Q: What does DFT-PBEsol give for trigonal Li₃YSc₂S₃Te₃ (space group P31m) (-1.6% biaxial strain in the (10-10) plane)?
A: The strain energy per atom is 3.180 meV atom⁻¹ and the average of the two in-plane principal stresses (tension taken as positive) is -1.333 GPa.

Task: estimate the OFR2 result for cubic perovskite BaMoO3 (space group Pm-3m) (-1% uniaxial strain along [001]).
Answer: DOS within ~0.2 eV of EF 0.377 states/eV per atom, strain energy per atom 0.799 meV atom⁻¹ and σ (uniaxial, tension positive) -2.300 GPa

Task: estimate the DFT (r2SCAN) result for orthorhombic TiNb₂Al₉ (space group Fmmm) (at 10 GPa).
Answer: longest Ti bond length in the first coordination shell 2.808 angstrom and volumetric strain -6.548 %

Task: estimate the N12 result for tetragonal ordered GaP₀.₇₅Sb₀.₂₅ (space group I4̄2m).
Answer: formation energy from the elements -0.32 eV atom⁻¹

Q: What does hybrid DFT (HSE06) give for monoclinic Cd₃ZnSe₃Te (space group Cm) (-0.75% uniaxial strain along [100])?
A: The computed min. direct gap is 1.354 eV, the strain energy per atom is 0.258 meV atom⁻¹ and the σ (uniaxial, tension positive) is -0.378 GPa.

Task: estimate the DFT (r2SCAN) result for tetragonal DyRu₂P₂ (space group I4/mmm).
Answer: magnetic moment per atom 0.93 Bohr magnetons per atom

Q: What does DFT (r2SCAN) give for rhombohedral Be₂Zn₃S₃Se₂ (space group R3m)?
A: The lowest q = 0 optical phonon frequency ν_opt (minus sign if imaginary) is 48.90 1/cm, the direction-averaged lattice contribution to the thermal conductivity at 300 K is 16.75 W/mK, the κL perpendicular to c at 300 K is 19.46 W/mK and the mean phonon thermal conductivity κph at 300 K, excluding phonon-isotope scattering is 17.96 W/mK.

Task: estimate the DFT-PBEsol result for In6NP2As3 (space group P3m1) (+2% biaxial strain in the (0001) plane).
Answer: V/N 25.7 Å3/atom

Task: estimate the BEEF-vdW result for orthorhombic MgSc₂O₄ (space group Imma).
Answer: electron effective mass m* 1.15 m_0

Q: What does MS2 give for zinc-blende AlAs (+4.5% shear strain between [001] and [110])?
A: The strain energy per atom is 8.359 meV atom⁻¹ and the σ_shear is 2.596 GPa.

Q: What does hybrid DFT (HSE06) give for Sr2Ca2SbBiO (space group I4mm) (-1% uniaxial strain along [001])?
A: The computed bandgap is 1.40 eV.

Task: estimate the DFT (r2SCAN) result for AlAu2Cu9 (space group P-3m1).
Answer: computed bandgap 0.00 eV

Task: estimate the DFT-PBEsol result for SrTa2S5O (space group Cm).
Answer: formation energy from the elements -1.52 eV atom⁻¹

Q: What does hybrid DFT (HSE06) give for monoclinic MgZn₄Te₂Se₃ (space group Cm) (remark: doubtful: it includes the strain energy of another functional's geometry)?
A: The formation energy from the elements is -0.85 eV atom⁻¹.

Task: estimate the optB88-vdW result for trigonal Sn₃S₂Se₄ (space group P3m1).
Answer: electron effective mass m* 0.35 m_0

Q: What does N12 give for tetragonal CsRb₂KH₄ (space group P4/mmm) (-1.5% biaxial strain in the (001) plane)?
A: The V/N is 26.8 Å3/atom.